With one-shot HSE06 on r²SCAN+rVV10 orbitals and geometries, we obtain for a free-standing (100) slab of monoclinic (P21/c) ZrO2 with 6 cation layers (biaxial strain ε = -3%, bare surfaces) (remark: not checked against measurements; the k-mesh can miss a band edge) an electron affinity (from the bulk band edge, mean of both faces) of 2.81 eV.
With one-shot HSE06 on r²SCAN+rVV10 orbitals and geometries, we obtain for a slab model of the tetragonal Hf0.5Zr0.5O2 (101) surface (P42/nmc, free-standing, 5 cation layers) (indices based on a 3.6 × 3.6 × 5.2 Å unit cell, alternating Hf/Zr layers, 2 NH substituted for O per 45 Å² on each side) (remark: not checked against measurements; sensitive to the arrangement of H; the k-mesh can miss a band edge) an electron affinity (from the bulk band edge, face with the higher vacuum level) of 1.38 eV and an electron affinity (from the bulk band edge, face with the lower vacuum level) of 1.34 eV.
Calculations on a slab model of the tetragonal HfO2 (101) surface (P42/nmc, free-standing, 5 cation layers) (indexing cell 3.6 Å × 3.6 Å × 5.2 Å, H2O uptake of 3 per 45 Å² per side) with one-shot HSE06 on r²SCAN+rVV10 orbitals and geometries (remark: not checked against measurements; it may have no barrier to the lower form; sensitive to the arrangement of H; only metastable; the k-mesh can miss a band edge) yield an electron affinity (from the bulk band edge, mean of both faces) of 0.79 eV.
Calculations on a free-standing fluorite (Fm-3m) CeO2(100) slab with 8 cation layers (before adsorption) with r²SCAN+rVV10 (remark: not checked against measurements; the k-mesh can miss a band edge) yield an electron affinity (from the bulk band edge, mean of both faces) of 5.38 eV.
Calculations on a suspended 6-cation-layer-thick TiO2 membrane cut parallel to the (112) plane of anatase (I41/amd) (NH3 coverage of 1 per 29 Å² on each side) with r²SCAN+rVV10 (remark: not checked against measurements; sensitive to the arrangement of H; the k-mesh can miss a band edge) yield an electron affinity (from the bulk band edge, mean of both faces) of 3.73 eV.
With one-shot HSE06 on r²SCAN+rVV10 orbitals and geometries, we obtain for free-standing GeO2 in the rutile structure (P42/mnm, (110) slab, thickness = 4 cation layers) (biaxial strain ε = -2%, bare surfaces) (remark: not checked against measurements; the k-mesh can miss a band edge) an electron affinity (from the bulk band edge, mean of both faces) of 5.43 eV.
With r²SCAN+rVV10, we obtain for a free-standing (100) film of 6 cation layers cut from θ (C2/m) Al2O3 (indexed on a 11.8 × 2.9 × 5.6 Å cell, 2×1 cell, with 1 NH3 taken up on each face per 33 Å² cell) (remark: not checked against measurements; the lowest empty level may be a vacuum state; sensitive to the arrangement of H; the k-mesh can miss a band edge) an electron affinity (mean of both faces) of 0.56 eV and a computed band gap (counting any surface states) of 3.9 eV.
Calculations on a free-standing (110) film of 5 cation layers cut from zinc blende (F-43m) AlN (indexed on a 4.4 × 4.4 × 4.4 Å cell, bare) with r²SCAN+rVV10 (remark: not checked against measurements; the k-mesh can miss a band edge) yield an electron affinity (from the bulk band edge, mean of both faces) of 2.70 eV.